DFT results

We ran r2SCAN on CuAgGa₂Se₄ (I-4) and found that its G_VRH is 23.91 GPa, its VRH Young's modulus is 63.76 GPa, its mixing energy relative to CuGaSe₂ and AgGaSe₂ in the I-42d structure is 10.98 meV per atom, its Hill-averaged Poisson ratio is 0.334, its longitudinal sound speed in the polycrystalline material is 4.144 km s⁻¹ and its aggregate shear-wave velocity V_S is 2.070 km s⁻¹.

When ScIn₃GaN₅ (Imm2) is calculated with r2SCAN, the E_f is -0.51 eV per atom.